compound	method	remark	minimum thermal conductivity at 300 K (Cahill-Pohl model) [W/m·K]	Cahill-Pohl minimum thermal conductivity at high temperature [W/m·K]	v$_{L}$ [km s⁻¹]	shear wave velocity [km s⁻¹]
(HfO$_{2}$)$_{0.74}$(TiO$_{2}$)$_{0.26}$ glass	r²SCAN+rVV10	a learned potential made the glass	0.96	1.1	4.96	2.56
Ge$_{20}$Si$_{16}$Sb$_{7}$Se$_{57}$ glass (at.%)	r²SCAN+rVV10	a learned potential made the glass; its conductivities tend to be high	0.31	0.31	2.52	1.38
amorphous In–Hf–Zn–O (25.3 at.% In, 10.7 at.% Hf, 2.3 at.% Zn and 61.7 at.% O)	r²SCAN+rVV10	a learned potential made the glass	0.87	0.96	4.78	2.38
Si$_{10}$B$_{75}$N$_{15}$ glass (at.%, 2.356 g/cc)	r²SCAN+rVV10	a learned potential made the glass	1.8	3.2	11.2	6.94
(GeO$_{2}$)$_{0.22}$(TeO$_{2}$)$_{0.78}$ glass	r²SCAN+rVV10	a learned potential made the glass	0.61	0.64	3.31	1.91
Ge$_{20}$Sb$_{26}$Se$_{5}$S$_{49}$ glass (at.%)	r²SCAN+rVV10	a learned potential made the glass; its conductivities tend to be high	0.33	0.34	2.67	1.47
B$_{55}$N$_{23}$H$_{22}$ glass (2.413 g/cc)	r²SCAN+rVV10	a learned potential made the glass	2.0	4.4	12.4	7.45
(Bi$_{2}$O$_{3}$)$_{0.492}$(WO$_{3}$)$_{0.305}$(Nb$_{2}$O$_{5}$)$_{0.102}$(Ta$_{2}$O$_{5}$)$_{0.102}$ glass	r²SCAN+rVV10	a learned potential made the glass	0.55	0.57	3.12	1.67